Relaxed structures from a DFT study of ZrCp(NMe2)3 adsorbed on α-cristobalite SiO2(101) with 2.4 OSiMe3 and 2.4 OH per nm²

They can include metastable forms and reference structures, such as a clean host or a free molecule. Learned potentials proposed many of the starting structures, and made any amorphous part.

A slab (C23H71N3O64Si36Zr), relaxed in r2SCAN+rVV10 with the first 40 atoms held:
198
Lattice="12.8567 0 0 -2.0524 12.6918 0 0 0 36" pbc="T T F"
H 7.08 2.814 5
H 3.353 5.987 5
H -0.375 9.16 5
H 8.755 12.333 5
H 1.73 0.184 5.474
H 10.859 3.357 5.474
H 7.132 6.53 5.474
H 3.405 9.703 5.474
O 5.86 1.102 6.332
O 2.133 4.275 6.332
O 11.262 7.448 6.332
O 7.535 10.621 6.332
Si 6.589 2.542 6.355
Si 2.862 5.715 6.355
Si -0.866 8.888 6.355
Si 8.264 12.061 6.355
Si 2.254 0.294 6.843
O 9.267 0.518 6.773
Si 11.383 3.467 6.843
O 5.539 3.691 6.773
Si 7.656 6.64 6.843
O 1.812 6.864 6.773
Si 3.929 9.813 6.843
O 10.941 10.037 6.773
O 0 2.816 6.898
O 9.129 5.989 6.898
O 5.402 9.162 6.898
O 1.675 12.335 6.898
Si 5.232 0.017 7.345
O 2.383 1.84 7.29
Si 1.505 3.19 7.345
O 11.512 5.013 7.29
Si 10.634 6.363 7.345
O 7.785 8.186 7.29
Si 6.907 9.536 7.345
O 4.058 11.358 7.29
O 7.806 2.577 7.414
O 4.078 5.75 7.414
O 0.351 8.923 7.414
O 9.48 12.096 7.414
Si 9.105 1.723 7.833
Si 5.377 4.893 7.844
Si 1.648 8.067 7.84
O 10.411 2.672 7.865
O 6.682 5.846 7.865
O 2.956 9.015 7.865
Si 10.778 11.235 7.854
O -0.774 12.19 7.865
O 5.263 0.644 8.834
O 10.679 7 8.83
O 6.914 10.152 8.847
O 1.538 3.797 8.851
O 8.892 1.124 9.309
O 5.185 4.295 9.329
O 1.437 7.47 9.322
O 10.589 10.642 9.346
O 9.662 5.043 10.215
O 2.163 11.373 10.214
Si 4.858 0.162 10.32
O 0.541 1.858 10.296
Si 10.286 6.532 10.324
O 5.915 8.197 10.269
Si 6.526 9.692 10.347
Si 1.166 3.346 10.359
O 11.127 0.587 10.631
O 3.658 6.921 10.65
Si 9.623 1.15 10.743
O 7.408 3.774 10.691
Si 5.888 4.304 10.783
Si 2.158 7.5 10.764
O -0.089 10.096 10.759
Si -1.601 10.658 10.823
O 3.745 1.152 10.942
O 9.175 7.528 10.94
O 0.061 4.339 10.999
O 5.418 10.672 11.006
Si 8.898 4.057 11.25
O 6.158 0.217 11.269
Si 12.578 0.874 11.288
O 9.692 2.653 11.347
O 2.467 3.401 11.314
O 11.586 6.573 11.275
Si 5.122 7.203 11.273
O 7.823 9.75 11.299
Si 1.414 10.4 11.276
O 5.92 5.804 11.401
O 2.225 9.003 11.361
O -1.544 12.164 11.421
O 8.772 0.197 11.713
O 5.056 3.323 11.746
O 1.321 6.56 11.763
O 10.384 9.723 11.807
Si 3.681 2.481 11.863
Si -0.045 5.702 11.867
Si 9.027 8.845 11.877
Si 5.343 12.054 11.854
O 8.916 4.679 12.747
O 12.469 1.493 12.785
O 5.053 7.813 12.776
O 1.46 11.032 12.767
H 12.102 2.377 12.882
H 8.434 5.497 12.903
H 4.66 8.684 12.892
H 1.034 11.879 12.93
O 3.453 2.039 13.393
H 7.757 2.203 13.431
O -0.276 5.354 13.419
O 8.717 8.379 13.374
O 5.146 11.776 13.424
H -0.129 8.436 13.485
H 3.642 5.132 13.743
H 11.038 8.032 13.796
H 6.087 1.89 13.903
H 9.984 0.513 14.148
C 7.123 1.831 14.239
C -0.821 8.031 14.23
H 6.367 9.924 14.249
H 5.148 4.376 14.269
H 6.774 6.137 14.285
H -1.158 10.843 14.3
H -0.729 12.557 14.334
H 0.906 3.576 14.414
C 4.104 4.549 14.544
Si 7.608 0.091 14.699
H 2.147 6.906 14.696
Si 3.269 2.904 14.813
Si -0.262 6.344 14.768
Si 8.033 8.175 14.871
C -1.187 11.746 14.925
C 9.45 0.058 14.985
H 8.33 5.678 15.019
H 7.25 2.516 15.082
C 7.511 6.398 15.05
H -0.828 8.726 15.072
C 6.532 9.253 15.091
H 7.791 11.741 15.123
H 10.624 12.012 15.081
H 1.043 1.976 15.153
C 1.447 2.991 15.158
H 5.634 8.643 15.207
H 1.428 11.844 15.339
H 4.096 5.165 15.445
H 0.914 10.16 15.402
C 1.452 6.55 15.461
H 10.462 5.419 15.616
H 9.688 0.633 15.884
H 1.861 5.641 15.897
C 0.871 11.114 15.944
C 11.48 5.511 16.001
H 7.011 6.275 16.015
H 9.748 9.607 15.957
H 6.639 9.867 15.987
H 3.543 12.199 16
H 5.133 1.841 16.09
H 1.253 3.424 16.143
C 4.073 2.038 16.243
H 11.844 4.502 16.209
H 1.413 7.311 16.248
H 10.107 7.904 16.217
C 9.298 8.63 16.157
N -0.499 11.543 16.181
C 4.618 12.168 16.182
H 12.131 1.072 16.343
H 4.883 11.139 16.427
H 3.573 1.105 16.514
H 11.441 6.054 16.949
H 1.418 10.985 16.884
H 6.879 0.098 17.057
H 3.987 2.703 17.108
H 8.822 8.676 17.141
H -0.633 8.811 17.237
C 12.168 0.773 17.379
H 8.967 11.556 17.393
C 9.529 12.304 17.933
Zr -0.832 11.891 18.19
H 0.52 2.388 18.302
C -0.662 8.692 18.32
C -0.029 1.466 18.414
H 0.224 8.111 18.627
H 11.312 8.081 18.569
H 2.874 12.255 18.784
N -0.693 9.98 18.966
H 1.806 10.86 19.043
N 2.888 0.042 19.132
H 4.051 1.8 19.272
C 2.001 11.89 19.346
C 9.819 12.285 19.319
H 2.319 2.031 19.529
C 12.647 0.739 19.616
C 3.146 1.345 19.702
H 9.513 11.524 20.021
C -0.708 9.846 20.408
H 2.285 11.871 20.41
H 0.184 1.006 20.585
H 3.314 1.282 20.789
H 0.173 9.295 20.77
H 11.258 9.305 20.766
H -0.695 10.828 20.891
